Computed values

crystal & space group & functional & remark & energy of formation [eV/atom] \\
\hline
rhombohedral In$_{5}$PAs$_{4}$ & R3m & DFT (r2SCAN) & - & -0.38 \\
hexagonal SnReTe$_{4}$ & P$\bar{6}$m2 & revTPSS & doubtful: it includes the strain energy of another functional's geometry & 0.10 \\